First-principles data

* Cs2PtCl3I3 (11-20) in R3m, No. 160, 16.1 Å thick: PBE E_surf 0.06 J/m²
* PbSrNb2O6 (100) in I-42m, No. 121, 8.6 Å thick: PBE E_surf 0.95 J/m²
* Li2GeO3 (lithium metagermanate) in Cmc21, No. 36, (100) slab, 9.6 Å thick: PBE (remark: doubtful: it includes the strain energy of another functional's geometry) E_surf 0.54 J/m²
* Zr3CN2 in Immm, (001) surface, 19.5 Å film: PET-OMat-S (machine-learned potential) E_surf 2.08 J/m²
* Au3Ag2 in Immm, (001) surface, 21.5 Å film: PBEsol E_surf 1.17 J/m²
* L10 PtZn (110), 6.1 Å thick: PBE E_surf 1.49 J/m²
* Cu2SnS3 in Cc, (010) surface, 17.1 Å film: SCAN (remark: doubtful: it includes the strain energy of another functional's geometry) E_surf 0.53 J/m²
* ordered MnSi0.5Ge0.5 (100) in P21, No. 4, 13.7 Å thick: PET-OMat-S (machine-learned potential) E_surf 1.45 J/m²
* TaW2 (010) in Fmmm, No. 69, 6.9 Å thick: EAM (force field) E_surf 2.36 J/m²
* ZrO2 (zirconium(IV) oxide) in Pca21, No. 29, (100) slab, 7.9 Å thick: rigid-ion Morse (force field) (remark: doubtful: the cells may differ in a second way, such as a distortion that only some of them made, so their differences needn't come from the stated change) E_surf 2.11 J/m² [expt.: ZrO2 (monoclinic, P21/c): mean surface energy 1.9 J/m² (surface enthalpy, derived from experimental data)]
* delta′-dititanium nitride (100) in I41/amd, No. 141, 10.3 Å thick: PW91 (remark: doubtful: it includes the strain energy of another functional's geometry) E_surf 1.97 J/m²
* B2 iron rhodium (110), 10.5 Å thick: r²SCAN (remark: doubtful: it includes the strain energy of another functional's geometry) E_surf 2.08 J/m²
* B2 BeNi (110), 9.1 Å thick: PBEsol E_surf 2.61 J/m²
* MnZnS2 (11-20) in P3m1, No. 156, 5.8 Å thick: PBEsol (remark: not the ground state) E_surf 0.53 J/m²
* ordered In0.5Al0.5N (11-20) in P3m1, No. 156, 6.7 Å thick: MACE-MPA-0 (machine-learned potential) E_surf 1.32 J/m²
* GeSi2C2Sn in Cm, (010) surface, 5.1 Å film: r²SCAN E_surf 1.51 J/m²
* tetragonal LaC2 in I4/mmm, (110) surface, 14.0 Å film: PET-OMat-S (machine-learned potential) E_surf 0.50 J/m²
* TiGe2O6 (001) in C2, No. 5, 5.8 Å thick: PBEsol E_surf 1.42 J/m²
* Cd5MgS5Se in P31m, (10-10) surface, 18.6 Å film: CHGNet 0.3.0 (machine-learned potential) E_surf 0.20 J/m²
* ordered K0.6Na0.4Cl (010) in Immm, No. 71, 12.1 Å thick: PBEsol E_surf 0.12 J/m²
* Ga2Al3As3Sb2 in Cm, (010) surface, 8.4 Å film: PBE E_surf 0.55 J/m²
* ordered In0.4Al0.6P0.4As0.6 (11-20) in R3m, No. 160, 6.1 Å thick: PBEsol E_surf 0.76 J/m²
* fluorite CdF2 in Fm-3m, (111) surface, 9.5 Å film: r²SCAN E_surf 0.48 J/m²
* In3PAsSb (010) in Imm2, No. 44, 6.6 Å thick: PBE+D3(BJ) (remark: doubtful: it includes the strain energy of another functional's geometry) E_surf 0.66 J/m²